First-principles data

Compound	Space group	Theory	Formation energy [eV per atom]
SmK3Sb2	No. 72	HSEsol	-0.74
Mn2CoGeC	P4/mmm	r2SCAN	0.02
GaVO4	I-4	r2SCAN	-2.29
AlCo4Y	No. 66	r2SCAN	-0.21
Fe8Mn3O16	No. 40	r2SCAN+U	-1.75
SnS3	No. 113	r2SCAN+rVV10	-0.08
TiMn3N3	No. 47	r2SCAN	-0.90
Au2SeS4	No. 11	r2SCAN	0.00